With PBEsol, we obtain for LaAu [Pnma, #62] a volume of 26.4 Å³ per atom. With v2-sregTM, we obtain for KSmSe2 [R-3m, #166] a magnetic moment of 1.25 μB per atom. With r2SCAN, we obtain for Cd7S5SeTe [R3m] (at 1.5 GPa) a lattice constant a of 3.912 Å, a lattice constant c of 67.68 Å, a density of 6.406 g/cm³, a mean distance to the nearest neighbour of 2.747 Å, a shortest distance from Cd to its first shell of neighbours of 2.714 Å and a longest distance from Cd to its first shell of neighbours of 2.976 Å. Calculations on AuAg2Te2 [C2/m, #12] with PET-OMat-S (machine-learned potential) (remark: without LO-TO splitting) yield a highest zone-center phonon of 147 cm⁻¹. Calculations on β-MoSi2 [P6222, #180] with AM05 (remark: doubtful: the gap is so narrow that the bands may be crossed or inverted) yield a calculated band gap of 0.03 eV. Calculations on Nb2Ru2GeSi [Pmc21, #26] with PET-OMat-S (machine-learned potential) yield a volume of 15.4 Å³ per atom. With HSE06, we obtain for ZnNi2Br6 [P-31m, #162] (remark: doubtful) a hole mass (harmonic mean over directions) of 0.860 m_e. With PBEsol, we obtain for Cd2HgZn2Te5 [R3m, #160] (R3m chemical order, 30% hetero-pairs) a volume of 31.8 Å³ per atom.